First-principles data

K2IrBr6 [Fm-3m] by DFT (PBEsol) → Poisson's ratio νH in the Hill approximation 0.360
LiLuNiPb [F-43m, no. 216], (001) plane strained biaxially by +1.5%, remaining dimensions unchanged by MS-B86bl (remark: doubtful: the gap is so narrow that the bands may be inverted) → effective mass of electrons 0.61 mₑ
MnTiCl6 [R-3, no. 148], under +3.38% shear between [11-20] and [0001] by MS2 → maximum atom-resolved spin moment 4.373 μ_B
Fe3Co2PtNi2 [Fmmm, no. 69] by DFT (PBEsol) → near-Fermi-level density of states (DOS, window half-width ≈ 0.2 eV) 0.810 states/eV per atom, electron spin polarization in an energy window around EF -46.00 %, Voigt–Reuss–Hill shear modulus 106.6 GPa, aggregate Young's modulus Y (VRH) 276.4 GPa, maximum atom-resolved spin moment 2.767 μ_B, Poisson's ratio νH in the Hill approximation 0.296